Computed values

r²SCAN run on wolfram (W) (Im3̄m, #229), in shear on (123) along [11-1], other stresses relaxed finished: shortest W-W distance (among the unstrained crystal's neighbours, at the highest stress) = 2.68 Å, longest W-W distance (among the unstrained crystal's neighbours, at the highest stress) = 3.45 Å